{"compound": "Na6BiSbO8", "space_group": "P2", "method": "SevenNet-0 (machine-learned potential)", "lowest optical phonon at the zone centre (negative if imaginary) [cm⁻¹]": 78.76}
{"compound": "CoAgAl2", "space_group": "P4/mmm", "method": "PBEsol", "lowest optical phonon at the zone centre (negative if imaginary) [cm⁻¹]": 90.99}